Crystal  Space group  Case  Method  Remark  Result
layered hexagonal (held flat) AlN with Zn on 16.7% of the cation sites and Zr on 16.7% of the cation sites  -  clamped to the wurtzite phase's (0001) plane at -1% biaxial strain, one quasi-random Al32Zn8Zr8N48 cell  r2SCAN+rVV10  not checked against measurements  lattice constant a 3.188 Å; lattice constant c 4.713 Å
GaN with dual cation substitution by Zn (8.33%) and Hf (8.33%) in the layered-hexagonal (h-BN-type) phase, layers held planar  -  +2% biaxial strain relative to the wurtzite phase's (0001) plane, one Ga$_{40}$Zn$_4$Hf$_4$N$_{48}$ SQS cell  GGA-PBEsol  not checked against measurements  lattice constant a 3.288 Å; lattice constant c 4.853 Å
zinc blende AlN with Si on 4.17% of the cation sites and C on 4.17% of the anion sites  -  stress-free, one quasi-random Al46Si2C2N46 cell  r²SCAN  not checked against measurements  lattice constant a 4.371 Å
layered hexagonal (held flat) AlN with Zn on 4.17% of the cation sites and Ge on 4.17% of the cation sites  -  stress-free, one quasi-random Al44Zn2Ge2N48 cell  GGA-PBEsol  not checked against measurements  lattice constant a 3.303 Å; lattice constant c 4.186 Å
layered hexagonal (held flat) ZnO with Ca on 25% of the cation sites  -  clamped to the wurtzite phase's (0001) plane at +1% biaxial strain, one quasi-random Zn36Ca12O48 cell  r2SCAN+rVV10  not checked against measurements  lattice constant a 3.404 Å; lattice constant c 4.752 Å
h-BN-like AlN with 6.25% Zr and 2.08% compensating vacancies on the cation sublattice, constrained to be planar  -  -1% biaxial strain relative to the wurtzite phase's (0001) plane, one Al$_{44}$Zr$_3$N$_{48}$ SQS cell  DFT-LDA  not checked against measurements  lattice constant a 3.102 Å; lattice constant c 4.441 Å
layered hexagonal (held flat) AlN with Ca on 16.7% of the cation sites and Ge on 16.7% of the cation sites  -  stress-free, one quasi-random Al32Ca8Ge8N48 cell  r²SCAN  not checked against measurements  lattice constant a 3.404 Å; lattice constant c 4.352 Å
sphalerite-structure GaN:(Zn,Mo) with 25 at.% Zn and 8.33 at.% Mo relative to all cations  -  stress-free, Ga$_{32}$Zn$_{12}$Mo$_4$N$_{48}$ SQS supercell, one configuration  GGA-PBEsol  not checked against measurements  lattice constant a 4.539 Å
perovskite-type KTaO$_3$  -  (111) film at 0% biaxial strain, space group Pm-3m, pseudocubic axes a ≤ b ≤ c  GGA-PBEsol  not checked against measurements  lattice constant a 3.987 Å; lattice constant b 3.987 Å; lattice constant c 3.987 Å; volume per formula unit 63.36 Å³; mean bond angle at the anions that join octahedra 180.0 degrees
sphalerite-structure GaN:(Be,Sn) with 25 at.% Be and 25 at.% Sn relative to all cations  -  stress-free, Ga$_{24}$Be$_{12}$Sn$_{12}$N$_{48}$ SQS supercell, one configuration  r2SCAN+rVV10  not checked against measurements  lattice constant a 4.477 Å
layered hexagonal (held flat) AlN with Sr on 12.5% of the cation sites and Hf on 12.5% of the cation sites  -  stress-free, one quasi-random Al36Sr6Hf6N48 cell  DFT-LDA  not checked against measurements  lattice constant a 3.493 Å; lattice constant c 4.242 Å
B1-phase AlN with Be occupying 8.33% and Ti occupying 8.33% of cation sites  -  stress-free, Al$_{40}$Be$_4$Ti$_4$N$_{48}$ SQS supercell, one configuration  DFT-LDA  not checked against measurements  lattice constant a 4.018 Å
InP (indium monophosphide)  P6$_3$mc  hexagonal wurtzite  GGA-PBEsol  -  lattice constant a 4.149 Å; lattice constant c 6.811 Å
sphalerite-structure Al$_{0.67}$Sc$_{0.33}$N:(Mg,Ti) with 4.17 at.% Mg and 4.17 at.% Ti relative to all cations  -  stress-free, Al$_{28}$Sc$_{16}$Ti$_2$Mg$_2$N$_{48}$ SQS supercell, one configuration  r²SCAN  not checked against measurements  lattice constant a 4.560 Å
zincblende ZnO with 12.5% Ga and 6.25% charge-compensating vacancies on the cation sublattice  -  stress-free, Zn$_{39}$Ga$_6$O$_{48}$ SQS supercell, one configuration  r2SCAN+rVV10  -  lattice constant a 4.532 Å
zinc blende Al0.67Sc0.33N with C on 4.17% of the anion sites and O on 4.17% of the anion sites  -  stress-free, Al$_{32}$Sc$_{16}$C$_2$N$_{44}$O$_2$ SQS supercell, one configuration  r2SCAN+rVV10  not checked against measurements  lattice constant a 4.538 Å